Simulation summary

formula; space group; theory; result
C19H12F4I2O2S; P-1; r2SCAN+rVV10; "mean Bader basin volume (C) 10.3 Å³; mean Bader basin volume (H) 6.6 Å³; mean Bader basin volume (O) 15.5 Å³; mean Bader basin volume (S) 16.8 Å³; mean Bader basin volume (I) 44.8 Å³; mean Bader basin volume (F) 15.9 Å³"
Nb3O24P6Rh; R3, rhombohedral; r2SCAN; "mean Bader basin volume (Rh) 11.7 Å³; mean Bader basin volume (Nb) 8.8 Å³; mean Bader basin volume (P) 2.8 Å³; mean Bader basin volume (O) 16.1 Å³"
CoGa6Sr; P4/mmm, tetragonal; r2SCAN; "mean Bader basin volume (Sr) 18.5 Å³; mean Bader basin volume (Co) 14.8 Å³; mean Bader basin volume (Ga) 18.7 Å³"
CuC8H16S4I; I4, tetragonal; r2SCAN+rVV10; "mean Bader basin volume (Cu) 14.0 Å³; mean Bader basin volume (C) 8.8 Å³; mean Bader basin volume (H) 6.1 Å³; mean Bader basin volume (S) 22.5 Å³; mean Bader basin volume (I) 46.7 Å³"
Hf2PSc; Cmcm, orthorhombic; r2SCAN; "mean Bader basin volume (Sc) 12.5 Å³; mean Bader basin volume (Hf) 21.5 Å³; mean Bader basin volume (P) 22.7 Å³"
AgIn2Y2; Amm2, orthorhombic; r2SCAN; "mean Bader basin volume (Y) 18.0 Å³; mean Bader basin volume (Ag) 25.8 Å³; mean Bader basin volume (In) 30.8 Å³"
BaRh3BAs; Cmcm; r2SCAN; "mean Bader basin volume (Ba) 23.3 Å³; mean Bader basin volume (Rh) 19.2 Å³; mean Bader basin volume (B) 7.7 Å³; mean Bader basin volume (As) 18.4 Å³"
Cl7Cs2Pb2Rb; I4/mmm, tetragonal; r2SCAN+rVV10; "mean Bader basin volume (Cs) 41.4 Å³; mean Bader basin volume (Rb) 33.6 Å³; mean Bader basin volume (Pb) 22.6 Å³; mean Bader basin volume (Cl) 37.0 Å³"